First-principles data

CuV2O4 (Fd-3m) by r²SCAN -> net magnetic moment μ 0.43 μ_B/atom
yttrium platinum arsenide (YPtAs) (P6₃/mmc) by r²SCAN -> formation energy from the elements -1.38 eV per atom